First-principles data

Crystal	Symmetry	Method	Remark	Energy of mixing from IrS2 and RuS2 in the Pa-3 structure [meV/atom]
Ru3IrS8	R-3	HSE06	doubtful: it includes the strain energy of another functional's geometry	15.62